Computed values

Crystal	Case	Functional	Remark	Typical distance from N to the nearest N [Å]	Typical distance from N to the nearest Si [Å]	Typical distance from N to the nearest Ru [Å]	Typical distance from Si to the nearest Si [Å]	Typical distance from Si to the nearest Ru [Å]	Typical distance from Ru to the nearest Ru [Å]
amorphous Ru54Si36N10	melt-quenched	DFT-PBEsol	a learned potential made the glass	3.03	1.99	1.95	2.66	2.35	2.70